We ran SevenNet-l3i5+D3(BJ) (machine-learned potential) on BiSbOS2 [P4/nmm] and found that its E_form is -0.76 eV/atom.

We ran r2SCAN meta-GGA on HfSn2O6 [P-31m] (+2.4% uniaxial strain along [0001]) and found that its softest optical mode frequency at q = 0 (negative if unstable) is 107.1 cm^-1, its average electronic part of the relative permittivity is 4.204, its orientationally averaged refractive index in the long-wavelength limit is 2.050 and its birefringence (n_e − n_o) is -0.043.

We ran DFT (PBEsol) on Ti2P2TeSe [Imm2] (at the lattice parameters of Zr2P2TeSe) and found that its softest optical mode frequency at q = 0 (negative if unstable) is 107.7 cm^-1.

When Mg2Hg2SeTe3 [P-4m2] is calculated with r2SCAN+rVV10, the theoretical minimum vertical band gap is 0.887 eV.